Calculations on ZrRb₂I₄Br₂ (No. 139) with r²SCAN+rVV10 yield a Zr quadrupolar coupling magnitude of 27.1 MHz, a maximum zirconium nuclear quadrupole resonance (NQR) frequency of 8.12 MHz, a Vzz(I) of 18.5 ×10²¹ V/m², an I-site field-gradient asymmetry parameter of 0.31, an I quadrupolar coupling magnitude of 308 MHz and a maximum iodine nuclear quadrupole resonance (NQR) frequency of 90.8 MHz.
Calculations on CeGeOSe₂ (No. 11) with r2SCAN yield an average QTAIM charge of Ce of 2.13 e, an average QTAIM charge of Ge of 0.78 e, an average QTAIM charge of O of -1.26 e and an average QTAIM charge of Se of -0.82 e.